Calculated properties

Calculations on a N dopant on an O site neighboring a S dopant on an O site in B4 zinc(II) oxide (charge 0, spin 1/2, about Cs symmetry, nucleus: Zn with 3 O at 1.96 to 1.99 Å and 1 N at 1.97 Å, 1.97 Å from the atom with the most spin, mean of 2 alike) with HSE06 hybrid DFT (remark: the isotropic part lacks core polarization) yield a principal ⁶⁷Zn hyperfine value (smallest in size) of 4.11 MHz, a principal ⁶⁷Zn hyperfine value (middle in size) of -7.80 MHz and a principal ⁶⁷Zn hyperfine value (largest in size) of -10.8 MHz.